Hg2BiBr in P3m1 | PBE+SOC | calculated bandgap energy: 0.00 eV
Ge₄SSe₂Te in Pm | HSE06 | calculated minimum vertical band gap: 1.067 eV
TiSi in Cmmm, +1% biaxial (010) strain at constant perpendicular cell length | PBEsol | lowest q = 0 optical phonon frequency ν_opt (minus sign if imaginary): 142.7 cm-1
NaInO₂ in P4mm | PBE (remark: doubtful) | density of states within about 0.2 eV of the Fermi energy: 0.132 states/eV per atom
HfSiO₄ in P4̄2₁m, 10 GPa | PBEsol | electron effective mass m*: 1.60 m_0
WSiC₂ in P6₃mc | PBE | a: 3.106 angstrom | lattice parameter c: 11.28 angstrom | theoretical density: 8.310 g/cm3 | avg. NN distance r_NN: 1.944 angstrom | shortest Si–X distance (X in the first shell): 1.884 angstrom | longest Si bond length in the first coordination shell: 1.965 angstrom
CdHg₅Te₆ in P31m | Stillinger-Weber (force field) | lowest q = 0 optical phonon frequency ν_opt (minus sign if imaginary): 39.84 cm-1
tausonite (SrTiO₃), under uniaxial strain of -3% in the [001] direction, other dimensions fixed | PBEsol | avg. NN distance r_NN: 2.078 angstrom | shortest Sr–X distance (X in the first shell): 2.714 angstrom | longest Sr bond length in the first coordination shell: 2.755 angstrom